Simulation summary

HSE06 on r²SCAN geometries predicts that Sb on As's site at the Ga core of the 30° Shockley partial in GaAs in F-43m (Burgers vector 1/6⟨112⟩, line along ⟨110⟩, glide plane (111), core structure: glide set, with its core atoms paired along the line, one defect per 16.0 Å of line) (remark: the same calculation in r2SCAN missed its lab check in Si) has an Eb to the dislocation (q = 0, Eb > 0 attractive) of 0.24 eV. r²SCAN gives Si-site In at the Si-core Frank partial dislocation of vacancy character in SiC in P63mc, #186 (4H polytype, Burgers vector 1/4[0001], line along ⟨11-20⟩, fault plane (0001), lowest core structure found, one defect per 12.3 Å of line) (remark: this method missed its lab check in Si; the clean core has a lower form, which was corrected for) an Eb to the dislocation (Eb > 0 attractive), EF at midgap, q_core = 0, q_bulk = -1 of 2.08 eV, an Eb to the dislocation (q = +1, Eb > 0 attractive) of 4.13 eV, an Eb to the dislocation (q = 0, Eb > 0 attractive) of 3.16 eV and an Eb to the dislocation (q = -1, Eb > 0 attractive) of 1.87 eV. r²SCAN gives Co on Si's site at the perfect 60° dislocation in Si in Fd-3m (Burgers vector 1/2⟨110⟩, line along ⟨110⟩, glide plane (111), core structure: glide set, with a 5/7 ring and its core atoms paired along the line, one defect per 15.4 Å of line) (remark: this method missed its lab check) a defect–dislocation binding energy at EF = EV + 0.21 eV, positive for attraction of 1.48 eV and a defect–dislocation binding energy at EF = EV + 0.34 eV, positive for attraction of 1.48 eV. r²SCAN predicts that P-site Ga at the 90° In-core Shockley partial in InP in F-43m, #216 (Burgers vector 1/6⟨112⟩, line along ⟨110⟩, glide plane (111), core structure: glide set, with the double-period reconstruction, one defect per 16.7 Å of line) (remark: this method missed its lab check in Si; includes the potential of a charged line, which depends on the cell) has an Eb to the dislocation, attraction positive, EF − E_VBM = 64% of Eg, q = +2 at the core and -1 in the bulk of 1.52 eV and an Eb to the dislocation (q = +1, Eb > 0 attractive) of 2.10 eV. r²SCAN predicts that Cu substituting for Ga at a c-type threading screw dislocation (TSD) in GaN in P63mc, #186 (Burgers vector [0001], line along [0001], lowest core structure found, one defect per 10.4 Å of line) (remark: this method missed its lab check in Si) has a defect–dislocation binding energy at EF = EV + 1.02 eV, positive for attraction of 3.63 eV and a defect–dislocation binding energy at EF = EV + 2.25 eV, positive for attraction of 2.20 eV.